Within HSEsol, the (100) surface of TiGeO4 in Pmn21 (8.7 Å film) is found to have a theoretical bandgap of 3.85 eV. PbZrSi<sub>3</sub>Ge<sub>5</sub> in Imm2 was studied in GGA-PBEsol (remark: doubtful: the cell and its end members may not have kept one structure), where its excess enthalpy over a mechanical mixture of I-4m2 Pb<sub>2</sub>Si<sub>3</sub>Ge<sub>5</sub> and I-4m2 Zr<sub>2</sub>Si<sub>3</sub>Ge<sub>5</sub> equals 1.913 meV per atom. Hg<sub>2</sub>Cd<sub>4</sub>Se<sub>5</sub>S in P3m1 was studied in PET-OMat-S (machine-learned potential), where its volume per atom equals 29.6 Å³ per atom. Within PBE+D3(BJ), the (11-20) surface of CuPt-ordered InGaP2 in R3m (6.0 Å film) (remark: doubtful: it includes the strain energy of another functional's geometry) is found to have a surface energy σ of 0.94 J m-2.